First-principles data

Formula & Case & Functional & Remark & Free energy of the Si–O bond-forming transition state TS1 relative to the isolated reactants at 25 °C [kJ mol⁻¹] \\
\hline
Si-O bond cleavage in SiF$_{3}$-OH by H$_{3}$PO$_{4}$ in aqueous solution & 3 further explicit waters, etchant at 1 mol/L, associative path & ωB97M-V/SMD//B3LYP-D4 & this method missed its lab check; the vibrations don't confirm a saddle & 26.3 \\